Simulation summary

[PET-OMat-S (machine-learned potential)] WMo (space group Cmmm), -4.5% biaxial strain in the (001) plane, other dimensions held: energy relative to the unstrained structure = 146.4 meV atom⁻¹, average in-plane normal stress (+ tensile, − compressive) = -36.98 GPa
[DFT-PBEsol] tetragonal Ba₃O₉TiZr₂ (space group P4/mmm, tetragonal): E_f = -3.30 eV atom⁻¹